Calculated properties

According to r2SCAN, an excess Sr atom dissolved in P-doped SiO2 glass with P:Si of 1:8 (q = +2, average of the lowest-energy sites of the cells) (remark: the glass is a bond-switching model) has an atoms-in-molecules (AIM) charge on Sr of 1.73 e and a total magnetization of 0.0 Bohr magnetons.
At the r2SCAN level, an extra Sr atom in amorphous La2O3 (charge +2, mean over cells' lowest sites) (remark: a learned potential made the glass) shows an atoms-in-molecules (AIM) charge on Sr of 1.58 e and a total magnetization of 0.0 Bohr magnetons.
According to r2SCAN+rVV10, one Sr atom on free-standing monolayer InSe with one Se vacancy in the upper face (where it lands from above) has an atoms-in-molecules (AIM) charge on Sr of 1.48 e, a Hirshfeld spin population of Sr, N↑ − N↓ of 0.00 Bohr magnetons, a total magnetization of 0.0 Bohr magnetons, a shortest Sr–Se distance d_min of 2.97 Å and a shortest Sr–In distance d_min of 3.31 Å.
At the r2SCAN level, La_Sr-V_Ti in tetragonal strontium titanate (charge -3, atom: Sr with 12 O at 2.52 to 3.05 Å, 3.2 Å from the defect) shows a ground-state Bader charge of Sr of 1.62 e and a change in Sr Bader charge relative to the perfect crystal of -0.01 e.
At the r2SCAN level, Sr_La-V_O in hexagonal lanthanum oxide (P-3m1, trigonal) (charge -1, on the O site with 6 La at 2.73 Å, atom: Sr with 6 O at 2.42 to 2.88 Å, part of the defect) (remark: leaves out electrons in basins with no nucleus) shows a ground-state Bader charge of Sr of 1.51 e.
At the r2SCAN+rVV10 level, 1T-ZrS2 monolayer, free-standing, with one top-side S point vacancy and one Sr atom (where the adatom comes to rest after approaching the upper face) shows an atoms-in-molecules (AIM) charge on Sr of 1.46 e, a shortest Sr–S distance d_min of 2.89 Å and a shortest Sr–Zr distance d_min of 3.63 Å.